Computed values

compound	symmetry	method	near-Fermi-level density of states (DOS, window half-width ≈ 0.4 eV) [states/eV per atom]
orthorhombic La4GeTe3	Cmmm	DFT (PBEsol)	0.469